According to PBEsol, 2H-elemental silicon has a second-order elastic constant C33 of 211.5 GPa, a second-order elastic constant C44 of 47.25 GPa, a Hill-averaged Poisson ratio of 0.234, an empirically estimated Vickers hardness of 9.163 GPa, a longitudinal sound velocity v_l (polycrystalline) of 8.669 km s⁻¹ and a speed of sound (shear waves, polycrystal) of 5.108 km s⁻¹. As measured, Si (Fd-3m) has a Poisson's ratio of 0.22 (polycrystal, polysilicon), a Vickers hardness of 11.7 GPa (175 g load), a longitudinal speed of sound of 8430 m/s and a transverse speed of sound of 5.84 km/s.
At the HSE06@PBE level, an ultrathin sheet of GeSe (germanium(II) selenide) (biaxial in-plane strain ε = +1.5%) shows an IP of 4.64 eV.
At the PBEsol level, orthorhombic BaSrHfTiO₆ (Pmm2) shows a cell parameter a of 5.672 Å, a b-axis lattice constant of 5.677 Å, a cell parameter along the c axis of 4.111 Å, a density ρ of 6.866 g/cm^3 and a mean nearest-neighbour distance of 2.105 Å.
According to PBE, MgNi3B2 (P6422) has a calculated gap between occupied and unoccupied bands at the sampled k-points (may overestimate the band gap, reported as 0 below 0.1 eV) of 0.00 eV.